Simulation summary

* C15 Zn2Mg (No. 227): rVV10 DOS within ~0.2 eV of E_F 0.259 states/eV per atom
* FeMnBi2O6 (No. 146): DFT (PBE) E_f -1.32 eV/atom
* Cd3Zn3S5Te (P3m1): Stillinger-Weber (force field) V/N 23.4 Å^3/atom
* La2Au4AgAl (R-3m): MACE-MPA-0 (machine-learned potential) (remark: without LO-TO splitting) maximum zone-center phonon frequency (no LO-TO splitting) 227 cm-1